Computed values

formula	symmetry	functional	result
Sr2YbCu2O4Cl2	I4/mmm	r2SCAN+U	magnitude of the Yb spin magnetic moment with spin-orbit coupling 0.59 μB; magnitude of the Cu spin magnetic moment with spin-orbit coupling 0.32 μB
TlCuVCl₅	C2/c, No. 15	r2SCAN+U+rVV10	magnitude of the V spin magnetic moment with spin-orbit coupling 1.89 μB; total m_s (with SOC) 2.00 μB per formula unit
CaEuH₂I₂	P4mm, No. 99	r2SCAN+rVV10	magnitude of the Eu spin magnetic moment with spin-orbit coupling 6.66 μB; total m_s (with SOC) 6.98 μB per formula unit
RbHgRu₂O₈	C2/m, No. 12	r2SCAN	magnitude of the Ru spin magnetic moment with spin-orbit coupling 0.40 μB
CaV₃Sb₄	Fmmm, No. 69	r2SCAN	magnitude of the V spin magnetic moment with spin-orbit coupling 1.73 μB
HgFeNpO₆	P4₂nm, No. 102	r2SCAN+U	magnitude of the Fe spin magnetic moment with spin-orbit coupling 3.92 μB
Mn2TeS6	C2/m	r2SCAN+rVV10	magnitude of the Mn spin magnetic moment with spin-orbit coupling 2.94 μB
AuF₂ (gold difluoride)	Cmce, No. 64	r2SCAN+rVV10	magnitude of the Au spin magnetic moment with spin-orbit coupling 0.41 μB
TlCaCrF₆	Imma, No. 74	r2SCAN+U	magnitude of the Cr spin magnetic moment with spin-orbit coupling 2.39 μB; total m_s (with SOC) 3.00 μB per formula unit
CaPbMnCl6	P-31c	r2SCAN+U+rVV10	magnitude of the Mn spin magnetic moment with spin-orbit coupling 4.49 μB
La₂CeNiPt₂Sn₃	Amm2, No. 38	r2SCAN	magnitude of the Ce spin magnetic moment with spin-orbit coupling 0.93 μB
NaTiI₄	P2/m, No. 10	r2SCAN+U+rVV10	magnitude of the Ti spin magnetic moment with spin-orbit coupling 0.98 μB; total m_s (with SOC) 1.01 μB per formula unit
Tl₂Cu₂MnTe₄	C2/m, No. 12	r2SCAN+rVV10	magnitude of the Mn spin magnetic moment with spin-orbit coupling 4.09 μB; total m_s (with SOC) 3.88 μB per formula unit
KBa₃NpS₆	R3̄c, No. 167	r2SCAN+rVV10	magnitude of the Np spin magnetic moment with spin-orbit coupling 2.10 μB
CsKReS₄	P2₁/m, No. 11	r2SCAN+rVV10	magnitude of the Re spin magnetic moment with spin-orbit coupling 0.43 μB; total m_s (with SOC) 0.97 μB per formula unit
SrNpTiO6	P-31c	r2SCAN+U	magnitude of the Np spin magnetic moment with spin-orbit coupling 0.96 μB; total m_s (with SOC) 0.94 μB per formula unit